formula & case & functional & remark & ¹⁷O quadrupolar coupling constant C_Q [MHz] \\
\hline
non-crystalline InGaZnO$_4$ formed by cooling at 3 kelvin per picosecond & O atom (bonded to 2 In and 1 Zn; 3.92 Å from the defect) at an O vacancy holding one H (charge -1; as H on metal; the missing O was bonded to 2 In and 1 Zn; nearest metals Zn at 1.4 Å, Ga at 1.5 Å, In at 2.4 Å, Zn at 2.9 Å and Zn at 3.5 Å) & LAK on r2SCAN geometries & such values missed their lab check; a learned potential made the glass; metals trap two of the electrons, and in HSE06 such forms are almost never as stable as charge +1 & 4.20 \\